First-principles data

1. MnPd12Sb3 [P4/mmm], Va(Pd)^0 (site 4 of 5), 32 atoms per supercell, pure elements as reference: r2SCAN meta-GGA (remark: doubtful: it includes the strain energy of another functional's geometry) formation energy 1.0 eV
2. HfTi2C [Cmmm], neutral Ti vacancy, 36-atom cell, from the pure elements: r2SCAN meta-GGA formation energy 4.1 eV
3. primitive-mixed CuAu copper zinc tin sulphide, Va(Sn)^0, 32 atoms per supercell, pure elements as reference: HSE06 hybrid DFT (remark: doubtful: it includes the strain energy of another functional's geometry) formation energy 5.6 eV
4. V5Ga2C3 [R-3m], neutral vanadium-on-gallium antisite defect, 40 atoms per supercell, pure elements as reference: r2SCAN meta-GGA formation energy 1.0 eV
5. In3Ga4P4As3 [R3m], neutral Ga vacancy (next to 1 As and 3 P), 42-atom cell, from the pure elements: DFT (PBEsol) (remark: doubtful) formation energy 3.9 eV
6. Nb3WMn8 [P3m1], Va(Mn)^0 (site 3 of 4), 36 atoms per supercell, pure elements as reference: PET-OMat-S (machine-learned potential) formation energy 2.1 eV
7. LaScC [Pmmn], neutral Sc interstitial, 36-atom cell, from the pure elements: HSE06 hybrid DFT (remark: doubtful: it includes the strain energy of another functional's geometry) formation energy 1.5 eV
8. IrRhNiAl3 [P3m1], Va(Ir)^0, 36 atoms per supercell, pure elements as reference: TPSS (remark: doubtful: it includes the strain energy of another functional's geometry) formation energy 1.7 eV
9. ZrAsS [C2/m], Va(S)^0, 30 atoms per supercell, pure elements as reference: DFT (PBEsol) formation energy 3.2 eV
10. Ca2IrSi [R3m], neutral Ca vacancy (site 2 of 2), 28-atom cell, from the pure elements: HSE06 hybrid DFT (remark: doubtful: it includes the strain energy of another functional's geometry) formation energy 2.5 eV
11. HfZrTiPdNi3As4 [P1], As(i)^0, 33 atoms per supercell, pure elements as reference: TM (remark: doubtful: it includes the strain energy of another functional's geometry) formation energy 1.3 eV
12. NbW3S2Se6 [Imm2], Se(W)^0 (next to 4 S and 2 Se), 24 atoms per supercell, pure elements as reference: DFT-LDA (remark: doubtful: it includes the strain energy of another functional's geometry) formation energy 3.9 eV
13. CaMn2Bi2 [P-3m1], Va(Bi)^0, 30 atoms per supercell, pure elements as reference: MACE-MPA-0 (machine-learned potential) formation energy 2.0 eV
14. CaCu2Zn2 [I4/mmm], Va(Zn)^0 (5-fold site), 30 atoms per supercell, pure elements as reference: r2SCAN meta-GGA formation energy 0.8 eV
15. Sr2CuP2O8 [C2/m], O(i)^0, 26 atoms per supercell, pure elements as reference: SevenNet-0+D3(BJ) (machine-learned potential) (remark: not the ground state) formation energy 1.7 eV
16. Lu4Zr3O12 [P-1], Va(O)^0 (site 6 of 6), 38 atoms per supercell, pure elements as reference: r2SCAN meta-GGA formation energy 6.9 eV
17. Rh6In3B2Sn2 [P-62m], neutral In-on-Sn antisite, 26-atom cell, from the pure elements: DFT (PBEsol) formation energy 0.5 eV
18. Sn2Si4C5Ge [P2], Sn(i)^0, 48 atoms per supercell, pure elements as reference: r2SCAN meta-GGA formation energy 6.1 eV
19. Ga3Al4As7 [R3], As(Al)^0 (site 2 of 2), 28 atoms per supercell, pure elements as reference: MACE-MPA-0 (machine-learned potential) formation energy 1.9 eV
20. Ag2Cr3TaS8 [P2/m], H(i)^0, 28 atoms per supercell, pure elements as reference: DFT (PBEsol) (remark: not the ground state) formation energy 2.2 eV
21. Nb5MoSn2 [P-4m2], Va(Nb)^0 (site 1 of 2), 32 atoms per supercell, pure elements as reference: SG4 (remark: doubtful: it includes the strain energy of another functional's geometry) formation energy 3.0 eV
22. YSc3Al2N6 [C2/m], Va(N)^0 (next to 3 Al, 2 Sc and 1 Y), 36 atoms per supercell, pure elements as reference: MACE-MPA-0 (machine-learned potential) formation energy 2.6 eV
23. KAs4O6Br [P6/mmm], Va(As)^0, 36 atoms per supercell, pure elements as reference: BLYP+D3 (remark: doubtful: it includes the strain energy of another functional's geometry) formation energy 6.2 eV
24. Sr3Ga2As4 [C2/c], Ga(i)^0, 36 atoms per supercell, pure elements as reference: r2SCAN meta-GGA formation energy 2.1 eV
25. Nb6PtAl [Pm-3], Va(Nb)^0, 32 atoms per supercell, pure elements as reference: r2SCAN meta-GGA formation energy 2.3 eV
26. Pd2Sn4Sb [R-3m], neutral Sn vacancy (4-fold site), 28-atom cell, from the pure elements: r2SCAN meta-GGA formation energy 0.7 eV
27. Sr3NiAl3Ge2 [P31m], Al(i)^0, 27 atoms per supercell, pure elements as reference: r²SCAN+SOC formation energy 0.2 eV
28. AgCuIn2Sn2S8 [Imm2], Sn(S)^0 (next to 1 Cu, 1 In and 2 Sn), 28 atoms per supercell, pure elements as reference: HSE06 hybrid DFT (remark: doubtful: it includes the strain energy of another functional's geometry) formation energy 3.1 eV
29. Cd4Zn4Se7Te [Pmm2], Zn(i)^0, 32 atoms per supercell, pure elements as reference: mBEEF (remark: doubtful: it includes the strain energy of another functional's geometry) formation energy 2.6 eV
30. LiSrP [P63/mmc], neutral P interstitial, 24-atom cell, from the pure elements: MACE-MPA-0 (machine-learned potential) formation energy 0.8 eV
31. Tl5Se2I [I4/mcm], neutral Tl vacancy (6-fold site), 32-atom cell, from the pure elements: optB88-vdW (remark: doubtful: it includes the strain energy of another functional's geometry) formation energy 1.1 eV
32. Al5NP4 [I-4], Va(P)^0, 30 atoms per supercell, pure elements as reference: r2SCAN meta-GGA formation energy 4.1 eV